crystal & symmetry & case & functional & mean outward NN displacement Δr around the defect [angstrom] & maximum host-atom displacement [angstrom] \\
\hline
PdAu & R$\bar{3}$m, rhombohedral & neutral vacant Au site (Va$_{\mathrm{Au}}$), 32-atom simulation cell & PBEsol & -0.051 & 0.071 \\
TiZr$_{2}$N$_{3}$ & P$\bar{3}$m1, trigonal & neutral vacant Ti site (Va$_{\mathrm{Ti}}$), 24-atom simulation cell & PBE & 0.105 & 0.105 \\
CsAlO$_{2}$ (caesium aluminate) & Fd$\bar{3}$m, cubic & neutral vacant Al site (Va$_{\mathrm{Al}}$), 32-atom simulation cell & PBE & 0.253 & 0.853 \\
tetragonal platinum monosulfide & - & neutral vacant Pt site (Va$_{\mathrm{Pt}}$), biaxial ε$_{∥}$ = -0.75% on (001), 32 atoms/cell & PBEsol & -0.021 & 0.179 \\
NbWAlC & P$\bar{6}$m2, hexagonal & neutral vacant Al site (Va$_{\mathrm{Al}}$) (next to 6 Al and 6 Nb), 32-atom simulation cell & r2SCAN & -0.011 & 0.082 \\
Sn$_{2}$Si$_{4}$C$_{5}$Ge & Pm, monoclinic & neutral vacant Sn site (Va$_{\mathrm{Sn}}$) (site 2 of 2), 24-atom simulation cell & PBE & 0.255 & 0.828 \\
TiNb & Cmmm, orthorhombic & neutral Ti-on-Nb antisite (Ti$_{\mathrm{Nb}}$), 32-atom simulation cell & PBE & 0.025 & 0.070 \\
B$_{6}$P (boron subphosphide) & R$\bar{3}$m, rhombohedral & neutral vacant B site (Va$_{\mathrm{B}}$) (next to 5 B and 1 P), 28-atom simulation cell & r2SCAN & 0.025 & 0.138 \\